Calculated properties

## Rb2PtO2 (I4/mmm, no. 139)
r2SCAN results
electron effective mass: 13.00 m_0

## BaMg3Sn2 (C2/m, no. 12)
r2SCAN results
barium electric field gradient (V_zz): 3.65 ×10²¹ V/m²
Ba quadrupolar asymmetry parameter η_Q: 0.43
size of the Ba NMR quadrupolar coupling C_Q: 20.8 MHz
Ba NQR frequency ν_NQR (highest line): 10.7 MHz